DFT results

B-type dysprosium oxide; G0W0 from r2SCAN (remark: 4f levels left out); computed minimum direct G0W0 band gap without excitonic effects: 6.49 eV
CH₃NH₃Na₂InSi(BF₄)₂F₆ (R3m), gap: G0W0; G0W0 from r2SCAN; computed minimum direct G0W0 band gap without excitonic effects: 8.98 eV
Ca₃Ge₂Cl₁₂ (C2/m), gap: G0W0; G0W0 from r2SCAN; computed minimum direct G0W0 band gap without excitonic effects: 6.68 eV
BaZnSnWO₆ (R3m); G0W0 from r2SCAN; computed minimum direct G0W0 band gap without excitonic effects: 4.32 eV
HfTi₃O₈ (P-1); G0W0 from r2SCAN; computed minimum direct G0W0 band gap without excitonic effects: 4.23 eV
K₂ZnMo₂O₈ (P-4), gap: G0W0; G0W0 from r2SCAN; computed minimum direct G0W0 band gap without excitonic effects: 6.80 eV
GaAl(H₂S)BrCl₅·H₂O (P-1); G0W0 from r2SCAN; computed minimum direct G0W0 band gap without excitonic effects: 7.23 eV
TaSb₃O₈ (P-1), gap: G0W0; G0W0 from r2SCAN; computed minimum direct G0W0 band gap without excitonic effects: 4.46 eV
SrTe₃O₈ (P4₂/m), gap: G0W0; G0W0 from r2SCAN; computed minimum direct G0W0 band gap without excitonic effects: 4.40 eV
BaTeF6 (P-1), gap: G0W0; G0W0 from r2SCAN; computed minimum direct G0W0 band gap without excitonic effects: 7.40 eV
(C₂H₆)(CH₄)(HCl)₂(PClF₂) (P1), gap: G0W0; G0W0 from r2SCAN; computed minimum direct G0W0 band gap without excitonic effects: 9.57 eV